the nitrogen-on-oxygen substitutional defect in amorphous indium-gallium-zinc oxide (In:Ga:Zn molar ratio of 4:1:1) (at the oxygen site with four indium nearest neighbours at 2.14, 2.18, 2.24 and 2.40 Å prior to defect formation) was studied in HSE06 (relaxed in HSE06) (remark: a learned potential made the glass; not checked against measurements, and a related check on crystals missed; one site in one model), where its reaction energy ΔE for V_O (charge 0) + ½N₂ → filled site (charge -1) with EF at the conduction band minimum (negative if favourable) equals 0.82 eV and its reaction energy ΔE for V_O (charge +2) + ½N₂ → filled site (charge -1) with EF at the conduction band minimum (negative if favourable) equals 0.34 eV. Within r2SCAN-D4/SMD//B3LYP-D4, rupture of the Si–O bond of Si(OSiH₃)F₂-OSiH₃ (a molecular model of SiO₂) on water attack assisted by 1,2-diaminoethane in aqueous medium (3 additional explicit H₂O, etchant at 1 mol L⁻¹, alternative pathway (associative) rather than the lowest found) (remark: this method missed its lab check) is found to have an effective activation Gibbs energy at 25 °C (maximum rise above the lowest preceding minimum, reactants included) of 43.0 kJ mol⁻¹. Zr(NMe2)4 adsorbed on fluorinated monoclinic HfO2(-111), with 18.3 F per nm² (molecular adsorbate, areal density 0.76 nm⁻²) was studied in rev-vdW-DF2//r2SCAN+rVV10 (remark: not checked against measurements; the surface is metastable, as it has a lower form; a bond of the surface opens), where its adsorption energy E_ads (negative = exothermic) equals -2.25 eV. Within harmonic transition-state theory on rev-vdW-DF2, the elementary step CH₃CH₂NHCH₃* → CH₃NHCH₂CH₂* + H* at the Ni/Si-terminated (111) surface of NiSi (remark: this method missed its lab check on barriers) is found to have a log10 of the forward rate constant in s⁻¹ at 200 °C of -1.4, a log10 of the forward rate constant in s⁻¹ at 300 °C of 1.0, a log10 of the forward rate constant in s⁻¹ at 400 °C of 2.6, a 300 °C reverse rate constant per site at unit coverages, log10(k/s⁻¹) of -2.7 and a log10 γ at 300 °C, γ = reaction probability per gas-surface collision of -3.3.